Computed values

crystal & space group & case & method & remark & result \\
\hline
neutral K atom interacting with a neutral Y atom in vacuum & - & ΔE = E_pair − ΣE_atom, lowest electronic state identified & scalar-relativistic PBE0 & not checked against measurements & interaction energy (0.6 Å apart) 786.3 eV; interaction energy (0.7 Å apart) 493.7 eV; interaction energy (0.8 Å apart) 319.7 eV; interaction energy (0.9 Å apart) 209.1 eV; interaction energy (1 Å apart) 138.7 eV; interaction energy (1.1 Å apart) 94.78 eV \\
wurtzite GaN with Ca on 8.33% of the cation sites and Ti on 8.33% of the cation sites & - & (0001) film at +2% biaxial strain, one quasi-random Ga40Ca4Ti4N48 cell & r²SCAN+rVV10 & - & mean Born effective charge of N (perpendicular to c) -2.74 e; mean Born effective charge of N (along c) -2.90 e \\
F-doped amorphous Ga-Zn-O (one F_O, Ga:Zn = 1:2) & - & original O-site coordination: 1 Ga + 3 Zn at 1.92, 1.96, 1.99 and 2.09 Å, respectively & r2SCAN & a learned potential made the glass; not checked against measurements; one site in one model; includes a lasting rearrangement of the glass & reaction energy of filling the O vacancy (negative if favourable) (from ½F2, charge 0 when empty and +1 when filled, Fermi level at the conduction band minimum) -3.91 eV; reaction energy of filling the O vacancy (negative if favourable) (from ½F2, charge +2 when empty and +1 when filled, Fermi level at the conduction band minimum) -4.18 eV \\
amorphous In-Ga-Zn-O (In:Ga:Zn = 1:3:6) & - & H atom (neighbours Zn at 1.79 Å (which has 5 O); nearest O at 2.39 and 2.60 Å) with the most spin in its sphere at interstitial H (charge 0; as H on metal; nearest metals Zn at 1.8 Å, Ga at 2.8 Å, Zn at 2.9 Å, Zn at 3.0 Å and Zn at 3.2 Å) & LAK on r²SCAN geometries & a learned potential made the glass; the structure isn't a minimum in HSE06; this form is never the stable one in HSE06 & net s spin on the atom (in its PAW sphere) 0.300 electrons \\
SrIn2 & P63/mmc & r2SCAN structure & r²SCAN + Boltzmann transport with a constant mean free path & this method missed its lab check; the mean Hall coefficient's sign depends on the scattering that is assumed; may not be converged; the bands' parts of the mean Hall coefficient nearly cancel, so unequal scattering could change even its sign; so anisotropic that a polycrystal's value can lie far from the mean & ordinary weak-field Hall coefficient at 295 K (negative if electron-like) (field along a) -8.01 ×10⁻¹⁰ m³/C; ordinary weak-field Hall coefficient at 295 K (negative if electron-like) (field along c) -48.9 ×10⁻¹⁰ m³/C; ordinary weak-field Hall coefficient at 295 K (negative if electron-like) (averaged over directions) -21.7 ×10⁻¹⁰ m³/C \\
neutral Se atom interacting with a neutral W atom in vacuum & - & lowest unrestricted SCF solution located & scalar-relativistic r²SCAN & - & expectation value of S² (0.35 Å apart) 0.00; expectation value of S² (0.4 Å apart) 2.01; expectation value of S² (0.45 Å apart) 2.00; expectation value of S² (0.5 Å apart) 0.00; expectation value of S² (0.6 Å apart) 0.00; expectation value of S² (0.7 Å apart) 0.00 \\
monoclinic HfO2 & - & P_O defect, 4-coordinate O site, mean O–Hf bond length 2.20 Å, spin-only moments 1 μB (charge +4) and 0 μB (charge +3) & HISS & it has rearranged away from the named sites; one charge is never the lowest (negative U); an unsure charge correction; the host also self-traps holes; such values missed their lab check & emission width at 0 K (hole capture at charge +3) 0.50 eV \\
amorphous InGaZnO4 with a low mass density of 5.53 g cm⁻³ & - & O atom (bonded to 2 In and 1 Zn at 1.96 to 2.12 Å), defect-free, melt-quenched sample 8 & r²SCAN with semicore states & such values missed their lab check; a learned potential made the glass & quadrupole coupling C_Q of ¹⁷O -3.81 MHz \\